First-principles data

compound & space group & case & method & remark & result \\
\hline
perovskite-type SrTiO3 in which barium replaces 3 of the strontium atoms in 8 formula units & - & one quasi-random cell, stress-free, space group Cm, pseudocubic axes a ≤ b ≤ c & r2SCAN+rVV10 & this method missed its lab check; the cell is polar, so this may be a frozen ferroelectric's response; omits the quantum motion that keeps real SrTiO3 non-polar & soft-mode frequency ω_s in the b direction 102 1/cm; soft TO mode frequency for E ∥ c 102 1/cm \\
the gas-phase protolysis Al(NH2)2F + NH3 → Al(NH2)3 + HF & - & - & collision-limit rate theory on r2SCAN-D4//ωB97X-D3(BJ) & the same calculation in ωB97M-V missed its lab check on rates; no saddle was found, and the real rate may be far lower & log10 rate constant (upper bound, cm3 molecule-1 s-1, 100 °C, high-P limit) -24.4; log10 rate constant (upper bound, cm3 molecule-1 s-1, 200 °C, high-P limit) -21.2; log10 rate constant (upper bound, cm3 molecule-1 s-1, 300 °C, high-P limit) -19.1; log10 rate constant (upper bound, cm3 molecule-1 s-1, 400 °C, high-P limit) -17.6 \\
heavily doped InGaZnO4 (R3m) in which 1.4×10²¹ phosphorus atoms per cm³ replace 11.1% of the zinc atoms & - & crystal with Ga and Zn in separate layers, periodic array of neutral dopants, at the undoped r2SCAN lattice, site symmetry m, no spin-orbit coupling & r2SCAN & not checked against measurements; the host is distorted throughout the cell; another form is close in energy, and other methods may prefer it & root-mean-square matrix element for electron scattering by dopants, multiplied by the cell volume, at wavevector transfer 0.73 Å⁻¹ and 1.51 eV from the band edge 40 eV Å³ \\
the reaction CH3OH* → CH2OH* + H* on Rh(111) precovered with 1.9 (EtCp) per nm² & - & 1.57 nm² cell & RPBE//rev-vdW-DF2 & not checked against measurements & reaction energy E_rxn, non-interacting separate adsorbates 0.25 eV \\
rocksalt MgO with 1 Mg replaced by Be in a supercell of 16 formula units & - & (001) film clamped to the lattice of TiN, space group Cm, pseudocubic axes a ≤ b & r2SCAN+rVV10 & this method missed its lab check; r2SCAN+rVV10 missed a lab check of how strain shifts anatase's soft mode & soft-mode frequency (E ∥ a) 353 1/cm; soft-mode frequency ω_s in the b direction 353 1/cm; Δε_soft/ε_ion along a 0.11; ratio of the soft-mode dielectric strength to the ionic permittivity along b 0.11; Δε_soft/ε_ion along c 0.16 \\
wurtzite AlN & - & Zr–vacancy complex (Zr_Al–V_Al), charge -1, spin 1/2, about C1 symmetry, nucleus: Al with 4 N at 1.86 to 1.89 Å, 1.89 Å from the atom with the most spin & HSE06 & the isotropic part lacks core polarization & isotropic component of the aluminum-27 hyperfine interaction -25.8 MHz; ²⁷Al anisotropic hyperfine constant b (A∥ = a + 2b) 1.24 MHz \\
the reaction Ru(EtCp)2* → Ru(EtCp)* + (EtCp)* on Ru(0001) precovered with 7.5 CO per nm² & - & 1.59 nm² cell & r2SCAN+rVV10//rev-vdW-DF2 & the same calculation in rev-vdW-DF2 missed its lab check on clean surfaces' barriers; any barrier to entering the layer is left out; DFT didn't follow the whole path & E_a,app (from the gas-phase reactant) -0.96 eV \\
a free-standing (-111) film of 6 cation layers cut from monoclinic (P21/c) HfO2 & - & with 2 H2O taken up on each face, doped with 1 Si for Hf per 44 Å² cell, dopants in the second cation layer & r2SCAN on r2SCAN+rVV10 geometries & not checked against measurements & dissolution energy of SiO2 (α-cristobalite) with formation of monoclinic HfO2 1.928 eV per Si \\
zinc-blende GaAs & F-43m & B on Ga's site next to a vacancy of As, net spin 0 μB at charge +3 and 1 μB at charge +2 & HISS & one charge is never the lowest (negative U); such values missed their lab check & full width at half maximum of the emission band at 0 K for electron capture at charge +3 0.08 eV \\
MoO2Br2* on NH-precovered Mo(321), 12.6 NH nm⁻² & - & 1.11 nm² cell & rev-vdW-DF2 & this method missed its lab check on clean surfaces; it may split as it lands; a ligand has nearly left the adsorbed molecule & E_ads (negative if bound) -3.64 eV \\
gas-phase proton-transfer reaction AlH(CH3)2 + CH3SH → AlH(CH3S)(CH3) + CH4 & - & - & ωB97X-D3(BJ) & - & entropy of reaction at 298 K and 1 bar -31.7 J/(mol K); reaction zero-point energy change ΔE_ZPE 8.3 kJ/mol \\
adsorbate-free Pt(111) surface & - & ordered monolayer of the phosphonic acid C4H11O3P (R-PO(OH)2 → RPO3* + H2, R = butyl), 5 molecules per nm², 1 per cell & rev-vdW-DF2 & this kind of calculation missed its lab check & molecular layer thickness, taken as the vertical distance from the uncoated surface's top atom to the layer's top atom, H not counted 7.2 Å \\
TaSi2 & P6222 & free-standing 0.47 nm diameter [0001] nanowire, 8 atoms per repeat, as Ta3Si5 & r2SCAN & another spin state competes & electronic density of states at the Fermi energy, N(E_F) 0.627 states/(eV atom) \\
tetragonal SrTiO3 & - & Os-for-Ti substitution, charge +1, spin 3/2, about C1 symmetry & PBEsol on HSE06 geometries & some of the distortion may be the host's own & integrated spin density summed over all O sites 1.11 electrons; integrated spin density summed over all Os sites 1.60 electrons; integrated spin density summed over all Sr sites 0.04 electrons; integrated spin density summed over all Ti sites 0.25 electrons \\
bixbyite In2O3 & Ia-3, #206 & Co-for-In substitution, charge -1, spin 3/2, on the In site with 6 O at a mean 2.19 Å, about C2 symmetry, nucleus: Co with 6 O at 2.09 to 2.24 Å, part of the defect and with the most spin & HSE06 & - & spin-up minus spin-down electron count in the atom's Voronoi cell 2.773 electrons; integrated s spin density inside the atomic PAW sphere 0.009 electrons; atomic p spin population ρ_p (PAW sphere) 0.012 electrons; atomic d spin population ρ_d (PAW sphere) 2.731 electrons \\
CCCHCCF2* → CCCHCCF* + F*, Al/Cu-terminated θ-CuAl2(101) & - & - & harmonic transition-state theory on optB88-vdW//rev-vdW-DF2 & the same calculation in rev-vdW-DF2 missed its lab check on barriers; the saddle has no imaginary mode on a rigid slab & log10(k_1/s⁻¹), forward step, T = 200 °C 6.3; log10(k_1/s⁻¹), forward step, T = 300 °C 7.4; log10(k_1/s⁻¹), forward step, T = 400 °C 8.1; common logarithm of the rate constant of the back reaction in s⁻¹ per site, at 300 °C and unit coverages -6.8 \\
amorphous indium gallium oxide with an atomic In:Ga ratio of 1:2 & - & O atom (bonded to 3 Ga; 2.55 Å from the defect) at an O vacancy holding one H (charge +1; as H on metal; the missing O was bonded to 1 In and 2 Ga; nearest metals Ga at 1.9 Å, In at 2.2 Å, Ga at 2.3 Å, Ga at 3.1 Å and Ga at 3.7 Å) & HSE06 on r2SCAN geometries & such values missed their lab check; a learned potential made the glass & NQCC C_Q for ¹⁷O 5.36 MHz \\
monoclinic (P21/c) Hf0.25Zr0.75O2 with Al on 6.25% of the cation sites and compensating vacancies on 1.56% of the O sites & - & stress-free, one quasi-random Zr23Hf7Al2O63 cell & LDA & - & mean static relative permittivity at constant strain 18.5; smallest principal value of ε_r^S (static) 15.5; intermediate principal component of the static permittivity tensor (clamped) 19.1; largest principal low-frequency dielectric constant, clamped (fixed strain) 20.9 \\
beta-Ga2O3 & - & Be–Be complex (Be_Ga–Be_Ga), charge -1, spin 1/2, on the Ga site with 4 O at a mean 1.84 Å and the Ga site with 4 O at a mean 1.84 Å, about Cs symmetry & PBEsol on HSE06 geometries & - & integrated spin density summed over all Be sites -0.01 electrons; integrated spin density summed over all Ga sites -0.01 electrons; integrated spin density summed over all O sites 1.02 electrons \\
free-standing (100) slab of tetragonal (P42/nmc) Hf0.5Zr0.5O2 with 8 cation layers & - & indexed on a 3.6 × 3.6 × 5.2 Å cell, Hf and Zr in alternate planes, with 1 × (3 O replaced by 2 N) on each face per 37 Å² cell & r2SCAN+rVV10 & not checked against measurements; it may have no barrier to the lower form; only metastable & average bond length of nitrogen bonded to 4 cations within the film 2.16 Å; mean q_Bader of N (4 cation neighbours, interior of the film) -1.70 e \\
α-cristobalite SiO2(101) surface with 4.9 single silanol groups per nm² & - & Ga atom (in C2H7GaN; bonded to N and C, and to 2 O of the surface) of the adsorbed product of the step O-GaEt2* + NH3 → O-GaEt(NH2)* + C2H6 (earlier: GaEt3 binds at O-H and loses Et as C2H6), coverage 0.61 per nm² & HSE06 ΔSCF on r2SCAN+rVV10 geometries & not checked against measurements; the product may have lower forms & ΔBE Ga 2p3/2 vs. isolated GaEt3 molecule (Ga bonded to 3 C) 0.83 eV \\
amorphous gallium zinc oxide with an atomic Ga:Zn ratio of 2:1 & - & O atom (bonded to 2 Ga and 1 Zn; 3.63 Å from the defect) at interstitial H (charge -1; as H on metal; nearest metals Ga at 1.7 Å, Zn at 1.8 Å, Ga at 2.2 Å, Zn at 3.0 Å and Ga at 3.1 Å) & r2SCAN & such values missed their lab check; a learned potential made the glass; usually not the lowest form at this charge; the sign means little, as η is near 1 & NQCC C_Q for ¹⁷O -4.54 MHz; EFG asymmetry parameter η 0.95 \\
HfO2 (polar orthorhombic, No. 29) doped with Y and V on 9.38% and 9.38% of the cation sites respectively & - & stress-free, one quasi-random Hf26Y3V3O64 cell, uniform polarization reversal with the polar and spacer layers swapping roles & r2SCAN+rVV10 & not checked against measurements; another path to the same state is lower & barrier height for polarization switching 49.5 meV per formula unit \\
α-Al2O3 & R-3c, #167 & Ru-for-Al substitution, charge -2, spin 1/2, about C1 symmetry & PBEsol on HSE06 geometries & this charge is never the stable one & integrated spin density summed over all Al sites 0.03 electrons; integrated spin density summed over all O sites 0.24 electrons; integrated spin density summed over all Ru sites 0.73 electrons \\